Simulation summary

BaAg2Sn2 (Fmmm)
functional: r2SCAN meta-GGA
length of lattice vector a: 6.857 Å
lattice constant b: 6.870 Å
c: 11.48 Å
ρ: 7.252 g/cm³
average nearest-neighbor distance: 2.996 Å
average distance from Ba to its 16 nearest neighbors: 3.741 Å
observed: BaAg2Sn2 (ThCr2Si2 type, I4/mmm): density = 7.47 g/cm³ (X-ray density, X-ray diffraction)